Calculated properties

| compound | case | method | remark | distance between the attacked Si and the leaving O [Å] | Si(attacked)–H(attacking, from the molecule) distance [Å] | distance between the attacking H of the molecule and the transferred H [Å] | distance between the leaving O and the transferred H [Å] |
|---|---|---|---|---|---|---|---|
| porous OSG (SiCOH) network of composition Si27C18O45H54 with three Si atoms for every two methyl groups | reaction Si-O + H2 → Si-H + H-O of one molecule with one Si-O bond, after reaction at a typical Si–O bond with length 1.63 Å and Si–O–Si angle 133°, attacked Si initially having 3 O and 1 C neighbors, leaving O having 2 Si | r2SCAN+rVV10 | the glass is a bond-switching model | 2.92 | 1.48 | 3.17 | 0.97 |